First-principles data

Al3 Co1 Sc3 Si2 in P$\bar{6}$2m, no. 189 / MACE-MPA-0 (machine-learned potential) / V/N: 16 A^3/atom
Ag2 Ge1 S3 in Cmc2$_1$, no. 36 / PBEsol (remark: without LO-TO splitting) / maximum zone-center phonon frequency (no LO-TO splitting): 402 cm⁻¹